Computed values

compound	space group	system	theory	remark	result
Ti7C2N5	C2/m	C2/m order with 48% unlike pairs	DFT (PBEsol)	-	DOS within ~0.4 eV of EF 0.346 states/eV per atom; total energy minus that of the C2/m configuration in which 52% of pairs are unlike 2.737 meV atom⁻¹
Ga6As2PSb3	P31m, No. 157	-	DFT (PBE)	-	DOS within ~0.4 eV of EF 0.061 states/eV per atom
MnZnTe2	Pmmm, No. 47	-	TPSS	-	DOS within ~0.4 eV of EF 0.252 states/eV per atom; highest spin magnetic moment among all atomic sites 4.035 μB
AlBP2	P-6m2, No. 187	-	PBE+D4	-	DOS within ~0.4 eV of EF 0.328 states/eV per atom
gray antimony (Sb)	-	-	PW91	doubtful	DOS within ~0.4 eV of EF 0.165 states/eV per atom
HfTi3N2	Pmn21	+2.4% biaxial strain in the (001) plane	WC	-	DOS within ~0.4 eV of EF 0.551 states/eV per atom
Fe2Si5	P4/mmm, No. 123	(001)-plane biaxial strain: +3%	DFT (PBEsol)	-	DOS within ~0.4 eV of EF 0.483 states/eV per atom
AlCu7Ag8	P3m1, No. 156	-0.75% axial strain in the [11-20] direction	DFT (PBE)	doubtful	DOS within ~0.4 eV of EF 0.291 states/eV per atom